Computed values

Calculations on an O atom (bonded to 1 In, 1 Ga and 1 Zn; 3.03 Å from the defect) at an O vacancy holding two H (charge +2; as one H on metal and a hydroxyl; the missing O was bonded to 2 Ga and 1 Zn; nearest metals Ga at 1.9 Å, Ga at 1.9 Å, Zn at 2.6 Å, In at 3.6 Å and Ga at 3.8 Å) in InGaZnO$_{4}$ (amorphous, low density, 5.24 g/cm³) with r²SCAN (remark: such values missed their lab check; a learned potential made the glass) yield a C_Q(¹⁷O) of 5.46 MHz and a η (EFG) of 0.39.